## tetragonal GeHgNa2S4 (space group I-42m)
PET-OMAD-S+D3(BJ) (machine-learned potential) results
frequency of the lowest Γ-point optical mode (negative values denote imaginary frequencies): 27.02 1/cm